* L12 Au3Ni in Pm-3m: HSE06 volume 16 Å^3/atom